Simulation summary

We ran DFT (r2SCAN) on Rh1 Sb1 V1 (F$\bar{4}$3m, No. 216) and found that its average QTAIM charge of V is 1.16 e, its average QTAIM charge of Rh is -1.19 e and its average QTAIM charge of Sb is 0.02 e.
When Mg2RuH4 (Cmcm) is calculated with DFT (r2SCAN), the average QTAIM charge of Mg is 1.64 e, the average QTAIM charge of Ru is -1.06 e and the average QTAIM charge of H is -0.56 e.
We ran r2SCAN+rVV10 on Ga1 La4 P1 S2 (P2/m, No. 10) and found that its average QTAIM charge of La is 1.58 e, its average QTAIM charge of Ga is -1.60 e, its average QTAIM charge of P is -1.81 e and its average QTAIM charge of S is -1.46 e.
When Ca2YPt7P3 (I-4m2) is calculated with DFT (r2SCAN), the average QTAIM charge of Ca is 1.45 e, the average QTAIM charge of Y is 1.82 e, the average QTAIM charge of Pt is -0.62 e and the average QTAIM charge of P is -0.12 e.
We ran DFT (r2SCAN) on Ca1 Ge3 Mg4 (P4/mmm, No. 123) and found that its average QTAIM charge of Ca is 1.42 e, its average QTAIM charge of Mg is 1.53 e and its average QTAIM charge of Ge is -2.51 e.
We ran DFT (r2SCAN) on As2 Eu1 Zr1 (R$\bar{3}$m, No. 166) and found that its average QTAIM charge of Eu is 1.39 e, its average QTAIM charge of Zr is 1.80 e and its average QTAIM charge of As is -1.59 e.
We ran r2SCAN+rVV10 on Au1 Br2 Cl1 Cs1 (I4/mmm, No. 139) and found that its average QTAIM charge of Cs is 0.87 e, its average QTAIM charge of Au is 0.46 e, its average QTAIM charge of Br is -0.39 e and its average QTAIM charge of Cl is -0.55 e.
We ran DFT (r2SCAN) on MgMn6P4 (P-6m2) and found that its average QTAIM charge of Mg is 1.66 e, its average QTAIM charge of Mn is 0.58 e and its average QTAIM charge of P is -1.28 e.
We ran r2SCAN+rVV10 on Li1 Pu1 Rb1 Te3 (Cmcm, No. 63) and found that its average QTAIM charge of Rb is 0.80 e, its average QTAIM charge of Li is 0.86 e, its average QTAIM charge of Pu is 1.63 e and its average QTAIM charge of Te is -1.10 e.
We ran DFT (r2SCAN) on Fe1 Sb2 Sc3 Zr3 (P$\bar{6}$2m, No. 189) and found that its average QTAIM charge of Sc is 1.30 e, its average QTAIM charge of Zr is 0.83 e, its average QTAIM charge of Fe is -2.42 e and its average QTAIM charge of Sb is -1.99 e.
We ran r2SCAN+rVV10 on Rb6 Sc1 Se4 (P6$_{3}$mc, No. 186) and found that its average QTAIM charge of Rb is 0.72 e, its average QTAIM charge of Sc is 1.70 e and its average QTAIM charge of Se is -1.45 e.
When Fe4 Mn1 Ru1 (F$\bar{4}$3m, No. 216) is calculated with DFT (r2SCAN), the average QTAIM charge of Mn is 0.68 e, the average QTAIM charge of Fe is -0.01 e and the average QTAIM charge of Ru is -0.63 e.